First-principles data

Q: What does DFT-r2SCAN give for Co₂Cu₃Pd₂ (Imm2) (+1% [100] uniaxial strain)?
A: The average volume per atom is 12.6 Å³ per atom.

Q: What does rigid-ion Morse (force field) give for O₁₀Sn₃Sr₄ (I4/mmm)?
A: The lowest zone-centre optic mode frequency (negative when imaginary) is 58.00 cm-1.

Q: What does TPSS give for scotlandite (lead sulfite)?
A: The electron band mass is 0.64 m_e.

Task: estimate the DFT-PBEsol result for Hg₂Mg₃S₅ (I4̄m2).
Answer: heat of formation -0.91 eV/atom

Task: estimate the HSE06+D3(BJ) result for copper(II) fluoride (CuF₂) (Cmce) (fixed AuF₂ cell).
Answer: calculated Eg 3.15 eV

Task: estimate the PET-MAD-S 1.6 (machine-learned potential) result for Sc2GaAl3 (R-3m).
Answer: heat of formation -0.56 eV/atom

Q: What does SG4 give for Ni₈VW (Pmmm)?
A: The average DOS within approximately ±0.2 eV of the Fermi level is 1.440 states/eV per atom.

Task: estimate the DFT-PBEsol result for AgCo₇Ta₄ (R3̄m) (-1% [11̄00] uniaxial strain).
Answer: net spin moment 0.05 μB/atom

Q: What does GW (G0W0@r2SCAN) give for C₆H₉FO₄ (P2₁2₁2₁) (under 2 GPa pressure)?
A: The calculated direct band gap is 7.808 eV.

Q: What does r2SCAN+D3(BJ) give for carbon tetrabromide phase II (under 8 GPa pressure) (remark: without LO-TO splitting)?
A: The highest-frequency Γ mode without LO–TO splitting is 679 cm-1.

Task: estimate the DFT-PBEsol result for MgNOSc (Pbcm).
Answer: calculated direct band gap 1.452 eV

Task: estimate the DFT-r2SCAN result for AsBCaO₅ (P3₁21).
Answer: average volume per atom 11.6 Å³ per atom